DFT results

We ran HSE06 on an Al<sub>Ga</sub> center (12-fold site) in CaPtGa<sub>5</sub> (space group #123) (1 of 20 replaced) and found that its DOS within ~0.4 eV of E<sub>F</sub> is 0.251 states/eV per atom.
When a Cu<sub>Rh</sub> center in MgZrRh (space group #62) (1 of 8 replaced) is calculated with HISS, the DOS within ~0.4 eV of E<sub>F</sub> is 0.460 states/eV per atom.
We ran AM05 on a Pb<sub>Mg</sub> center (5-fold site) in Mg<sub>5</sub>Si<sub>3</sub> (space group #140) (1 of 40 replaced) and found that its DOS within ~0.4 eV of E<sub>F</sub> is 0.342 states/eV per atom.
We ran HSE06 on a Ba<sub>Ca</sub> center (12-fold site) in Ca<sub>3</sub>Au<sub>2</sub>Zn<sub>2</sub>Sb<sub>4</sub> (space group #164) (1 of 9 replaced) and found that its DOS within ~0.4 eV of E<sub>F</sub> is 0.094 states/eV per atom.
When a neutral Al-on-Y antisite in YPd2Al (space group P63/mmc) (32-atom cell) is calculated with rMS-RPBEl, the DOS within ~0.4 eV of E<sub>F</sub> is 0.510 states/eV per atom.
When Mn<sub>5</sub>CuGe<sub>2</sub> (space group #38) is calculated with HSE06, the DOS within ~0.4 eV of E<sub>F</sub> is 0.400 states/eV per atom, the degree of spin polarisation around E<sub>F</sub> is -41.37 % and the largest local spin magnetic moment μ<sub>spin</sub> is 4.345 μ_B.
When Mg<sub>2</sub>Au<sub>3</sub>Cu (space group #65) is calculated with WC (remark: doubtful), the DOS within ~0.4 eV of E<sub>F</sub> is 0.258 states/eV per atom.
When a neutral C<sub>i</sub> center in CoPtPdNi (space group #119) (32-site supercell) is calculated with v2-sregTM, the DOS within ~0.4 eV of E<sub>F</sub> is 1.056 states/eV per atom, the degree of spin polarisation around E<sub>F</sub> is -49.81 % and the largest local spin magnetic moment μ<sub>spin</sub> is 1.981 μ_B.
We ran PBEsol on an Y<sub>Sr</sub> center in SrCa<sub>3</sub>Mg (space group #221) (1 of 6 replaced) and found that its DOS within ~0.4 eV of E<sub>F</sub> is 1.145 states/eV per atom.
When a Ce<sub>V</sub> center in D022 VAl<sub>3</sub> (1 of 9 replaced) is calculated with r2SCAN, the DOS within ~0.4 eV of E<sub>F</sub> is 0.427 states/eV per atom and the degree of spin polarisation around E<sub>F</sub> is -27.84 %.
When Re substituting for Co in hcp Co (space group P63/mmc) (1 in 36) is calculated with PBEsol, the DOS within ~0.4 eV of E<sub>F</sub> is 1.034 states/eV per atom, the degree of spin polarisation around E<sub>F</sub> is -35.00 %, the total magnetic moment per cell is 50.89 μ_B and the largest local spin magnetic moment μ<sub>spin</sub> is 1.654 μ_B.
We ran HSE06 on a neutral Va<sub>Sr</sub> center in Sr<sub>2</sub>Au<sub>3</sub>Ga<sub>6</sub> (space group #157) (33-site supercell) and found that its DOS within ~0.4 eV of E<sub>F</sub> is 0.354 states/eV per atom.
When Y<sub>6</sub>SbP<sub>2</sub>S<sub>3</sub> (space group #2) is calculated with rev-vdW-DF2, the DOS within ~0.4 eV of E<sub>F</sub> is 0.318 states/eV per atom.
When a Pb<sub>Al</sub> center in MoSi2-type Au<sub>2</sub>Al (space group #139) (1 of 9 replaced) is calculated with r²SCAN+SOC, the DOS within ~0.4 eV of E<sub>F</sub> is 0.271 states/eV per atom.
We ran PBEsol on Ni<sub>2</sub>InSn<sub>3</sub> (space group #224) and found that its DOS within ~0.4 eV of E<sub>F</sub> is 0.348 states/eV per atom and its Γ-point frequency of the computational cell's topmost phonon branch is 194.0 cm-1.
When Mo substituting for Hf in ScHfIrCu (space group F-43m) (1 in 8) is calculated with LDA, the DOS within ~0.4 eV of E<sub>F</sub> is 0.697 states/eV per atom.